monoclinic zirconium dioxide, C-for-O substitution (C_O), charge +3, spin 1/2, on the O site with 3 Zr at a mean 2.09 Å, about C1 symmetry, nucleus: Zr with 6 O at 2.03 to 2.32 Å and 1 C at 2.48 Å, 2.48 Å from the atom with the most spin by HSE06 hybrid DFT (remark: the isotropic part is numerically unsure by about 3 MHz; the isotropic part lacks core polarization) => principal ⁹¹Zr hyperfine value (smallest in size) -32.4 MHz, principal ⁹¹Zr hyperfine value (middle in size) -33.0 MHz, principal ⁹¹Zr hyperfine value (largest in size) -55.7 MHz